First-principles data

## chalcopyrite silver gallium selenide
r²SCAN results
formation energy: -0.54 eV per atom
measured: formation enthalpy -239.4 kJ/mol (298 K, EMF)

## Ca4C3 (calcium carbide) (space group P2/m)
r²SCAN results
largest atomic moment: 0.03 μB
magnetisation: 0.02 T
size of the spin polarisation at Fermi level: 21 %

## AlHf2IrLi2PtSn (space group I2_12_12_1), (0 1 2) slab
r²SCAN results
surface energy: 1.79 J/m²

## Cs2SiAs2 (space group Ibam), (010) surface
r²SCAN results
ionization potential: 2.06 eV

## double perovskite BiCl6Cs2Cu
HSEsol results
net magnetic moment: 0.00 μB per atom

## CaY4ON4 (space group I4/m)
r²SCAN results
net magnetic moment: 0.00 μB per atom

## ZrSb (zirconium antimonide) (space group Fm-3m)
r2SCAN+rVV10 results
volume: 24.7 Å³ per atom

## NaMgIrH6 (sodium magnesium iridium hydride) (space group R-3m)
r²SCAN results
formation energy: -0.48 eV per atom